formula; space group; system; functional; remark; result
RuSi (ruthenium monosilicide); Pm3̄m; lithium diffusion by exchange with a vacancy, on Ru's site, paired with a vacancy of Ru; RPBE on r2SCAN geometries; "not checked against measurements; an upper bound; sensitive to the numerical settings; activation energies built on it missed their lab check"; "barrier to long-range 3D migration 3.43 eV; highest transition-state energy among the impurity hops, referenced to the ground-state impurity–vacancy complex 1.63 eV"
substitutional yttrium (Y_Al) near the interface in an amorphous Al₂O₃-on-InGaZnO₄ stack, both layers amorphous; -; 0.5 Å into the amorphous InGaZnO4 from interface 2, at a site bonded to 4 O; HISS; "one site in one model; shallow levels aren't counted; includes a wider rearrangement of the stack"; most stable charge state over the full E_F range of the a-InGaZnO₄ bandgap 0.00 e
O-vacancy defect in an a-In-Al-O film composition of In:Al = 2:1 (atomic); -; Fermi level at the conduction band minimum, against ½O2; DD-PBE0; "a learned potential made the glass; not checked against measurements"; formation energy spread (1σ) over sites at charge +2 0.67 eV
TaN (tantalum nitride); P6̄2m; substitutional manganese on the tantalum site (Mn_Ta), the lowest of the inequivalent sites, rich limits set by the pure elements or spontaneous vacancies, ignoring other compounds; PBEsol on r2SCAN geometries; "not checked against measurements; may not be converged with the cell's size"; "solution energy of Mn under Ta-rich conditions, relative to bulk Mn 2.05 eV; solution energy of Mn under N-rich conditions, relative to bulk Mn -0.64 eV"